[r²SCAN ΔSCF on r²SCAN+rVV10 geometries] Ge(111) surface with each outermost Ge atom capped by one H atom, surface Ge atom (bonded to 4 Ge; 0.8 Å below the surface's top heavy atom; one of 9 alike) (remark: a 3p hole stands in for the 3d one): Ge 3d5/2 BE (vs. E_vac, one-point calibration to experiment) = 33.84 eV, XPS chemical shift of Ge 3d5/2 from the substrate component = 0.07 eV, Ge 3d5/2 BE shift from the substrate line (initial-state part only) = -0.02 eV, final-state relaxation term in BE(Ge 3d5/2) − BE(substrate Ge 3d5/2) = 0.09 eV
[transition-state theory on optB88-vdW//r²SCAN+rVV10] bare Mo(110), MoO2Cl2 adsorbed on a full inhibitor layer of trichloro(propyl)silane (bound by Si(nPr)Cl3 → SiC3H7* + 3 Cl*; 2.0 per nm²), less one molecule per cell,, 1.54 nm² cell (remark: not checked against measurements; the inhibitors move aside, over an unknown barrier; the reference layer relaxed to a lower form; with estimated vibrations): activation energy for molecular desorption from the Arrhenius equation at 400 °C = 3.52 eV, log10 of the rate coefficient for molecular desorption in s⁻¹ at 250 °C = -15.8, log10 of the rate coefficient for molecular desorption in s⁻¹ at 400 °C = -8.2, log10 of the rate coefficient for molecular desorption in s⁻¹ at 550 °C = -3.4
[r²SCAN+rVV10] substitutional defect Co_Hf in an unsupported 1T-HfS₂ sheet one monolayer thick (remark: such values missed their lab check): (0/-1) acceptor level above the valence band = 0.39 eV, (0/-1) acceptor level below the conduction band = 1.24 eV, position of the 0/-1 defect transition level relative to E_vac = -6.32 eV, (-1/-2) double acceptor level above the valence band = 1.61 eV, (-1/-2) double acceptor level below the conduction band = 0.02 eV, position of the -1/-2 defect transition level relative to E_vac = -5.10 eV
[r²SCAN] interstitial oxygen at the coincidence interface joining Si-terminated CoSi₂(111) and Ta-terminated WC-type TaN(0001), solute coverage 1 atom per 0.86 nm², 7:12 coincidence cell, 10.9° rotation, TaN strained -2.2% and -2.2% (remark: not checked against measurements; an idealized interface, with no sites tried inside the TaN; the conductor would break within itself first): fracture-surface segregation energy of an interstitial solute relative to bulk CoSi₂, solute on the TaN side (negative if bound) = -4.60 eV
[HISS] zinc-blende GaAs in F-43m, no. 216, As-site vacancy, net spin moment: 0 μB for charge +3, 1 μB for charge +2 (remark: one charge is never the lowest (negative U); such values missed their lab check): E_rel (q = +3, from the q = +2 geometry) = 0.42 eV, HR factor, q = +3, starting at the q = +2 geometry = 31, effective harmonic phonon energy of the q = +3 potential energy curve in the +3/+2 configuration coordinate diagram = 13 meV, E_rel (q = +2, from the q = +3 geometry) = 0.31 eV, HR factor, q = +2, starting at the q = +3 geometry = 25, effective harmonic phonon energy of the q = +2 potential energy curve in the +3/+2 configuration coordinate diagram = 12 meV
[harmonic transition-state theory on r²SCAN+rVV10//rev-vdW-DF2] reaction cyclo[C(CH2CH3)CH2CH2CHCH]* → EtCpH* + H* on Ni/Si-terminated NiSi(111), EtCpH: 1-ethylcyclopentadiene (remark: the same calculation in rev-vdW-DF2 missed its lab check on barriers): log10 of the rate constant of the forward reaction in s⁻¹ at 200 °C = 0.6, log10 of the rate constant of the forward reaction in s⁻¹ at 300 °C = 2.8, log10 of the rate constant of the forward reaction in s⁻¹ at 400 °C = 4.3, log10 of the backward rate constant in site⁻¹ s⁻¹ at 300 °C and unit coverages = 3.5
[PBEsol] CsCl-type RuAl, P replacing Al (remark: not checked against measurements): isotropic elastic dipole (positive for lattice expansion) = -4.2 eV
[transition-state theory on rev-vdW-DF2//r²SCAN+rVV10] bare TiN(100), MoO2Cl2 adsorbed on a full inhibitor layer of thiophene (bound by thiophene → C4H3S* + ½ H2; 3.9 per nm²), less one molecule per cell,, 1.78 nm² cell (remark: not checked against measurements; its electronic state is in doubt; with estimated vibrations): activation energy for molecular desorption from the Arrhenius equation at 400 °C = 3.62 eV, log10 of the rate coefficient for molecular desorption in s⁻¹ at 250 °C = -15.7, log10 of the rate coefficient for molecular desorption in s⁻¹ at 400 °C = -8.0, log10 of the rate coefficient for molecular desorption in s⁻¹ at 550 °C = -3.0
[rev-vdW-DF2] amorphous SiO₂ with a surface OH density of 4.1 nm⁻², band of the Mo-Cl stretch of Cl bonded to Mo (mixed with the skeletal bend at Si bonded to four O; skeletal bend at Mo bonded to four Cl and two O; 2 modes per cell) at the reacting site before the step O-H* + O-MoCl4* → (O)2MoCl3* + HCl (earlier: MoCl5 binds at O-H and loses Cl as HCl), cell area 1.5 nm² (remark: such values missed their lab check in r2SCAN+rVV10; one small patch, and a learned potential made the glass; less sure, as it couples to atoms that were held): harmonic vibrational frequency (intensity-weighted average) = 414 cm⁻¹
[PBEsol] polar orthorhombic (Pca21) Hf₀.₅Zr₀.₅O₂ with Ti on 6.25% of the cation sites, 0% biaxial strain relative to the polar phase's (001) plane, lowest-energy orientation for this phase, one Hf₁₅Zr₁₅Ti₂O₆₄ SQS cell (remark: not checked against measurements): energy relative to the polar o-phase (Pca2_1) film = 0.0 meV per formula unit
[r²SCAN] AlP in F-43m, no. 216, 90° partial dislocation of Shockley type, Burgers vector 1/6⟨112⟩, line along ⟨110⟩, glide plane (111), core structure: glide set, with the single-period reconstruction, dipole array with cores 19 Å apart (remark: not checked against measurements; the cell has little or no gap, so it may not be converged): shortest Al–P bond at the P dislocation core = 2.31 Å, largest Al–P bond distance at the P core = 2.49 Å, d_P-P (P core) = 2.27 Å
[r²SCAN+rVV10] initially clean (0001) facet of α-phase Al₂O₃ with HF adsorbed to a surface density of 5.1 × 10¹⁴ molecules/cm², removal of one surface atom as AlF3(g), 1.37 nm² surface cell (remark: not checked against measurements; a rebuilt layer, which a real surface needn't reach; an upper bound): lowest removal energy found among the sites, with any ligands supplied by the surface = 5.75 eV